First-principles data

HSE06-D3(BJ)//r2SCAN+rVV10 predicts that the reaction Zr* + 4 F* + H2(g) → Zr vacancy + ZrHF3(g) + HF(g) at a top Zr atom (originally bonded to 6 F) on β-ZrF4(-111) (1.80 nm² cell) (remark: r2SCAN+rVV10 missed its lab check on which materials etch) has an overall reaction energy per atom removed of 4.48 eV.
RPBE//r2SCAN+rVV10 predicts that the reaction Ga* + 3 F* + 3 C2H6(g) → Ga vacancy + Ga(C2H5)3(g) + 3 HF(g) at a top Ga atom (originally bonded to 5 F) on amorphous GaF3 (1.39 nm² cell) (remark: r2SCAN+rVV10 missed its lab check on which materials etch; one site of one small amorphous model) has an overall reaction energy per atom removed of 4.85 eV.
RPBE//r2SCAN+rVV10 predicts that the reaction Ni* + 2 HCl(g) + pyridine(g) → NiCl2(py)(g) + H2(g) (py = pyridine) at the added Ni atom (originally bonded to 3 Ni) on Ni(111) with an adatom (1.30 nm² cell) (remark: not checked against measurements) has an overall reaction energy per atom removed of -0.95 eV.
RPBE//r2SCAN+rVV10 gives the reaction Sr* + 2 F* + 2 Ga(NMe2)3(g) → Sr vacancy + Sr(NMe2)2(g) + 2 GaF(NMe2)2(g) at a top Sr atom (originally bonded to 7 F) on SrF2(111) (1.29 nm² cell) (remark: r2SCAN+rVV10 missed its lab check on which materials etch) an overall reaction energy per atom removed of 6.63 eV.
RPBE//r2SCAN+rVV10 gives the etch reaction ZnF2(s) + 2 NMe3(g) → ZnF2(NMe3)2(g) of ZnF2 (bulk) (P42/mnm) (remark: only r2SCAN+rVV10 has a lab check's verdict) an overall reaction energy per atom removed of 0.23 eV.
r2SCAN+rVV10 gives the reaction Hf* + 4 F* + HCOOH(g) → Hf vacancy + HfF3(HCOO)(g) + HF(g) at a top Hf atom (originally bonded to 6 F; already out on the surface, 6.3 Å from its lattice site) on fluorine-terminated m-HfO2(-111) with a F surface density of 18.3 nm⁻² (in a rebuilt form of the surface, 1.31 nm² cell) (remark: this method missed its lab check on which materials etch; the surface has many rebuilt forms, and lower ones may exist; the surface is metastable, as it has a lower form) an overall reaction energy per atom removed of 2.77 eV.
r2SCAN+rVV10 predicts that the reaction Zr* + 4 F* + 2 N2H4(g) → Zr vacancy + ZrF4(N2H4)2(g) at a top Zr atom (originally bonded to 6 F) on β-ZrF4(100) (1.54 nm² cell) (remark: not checked against measurements) has an overall reaction energy per atom removed of 1.21 eV.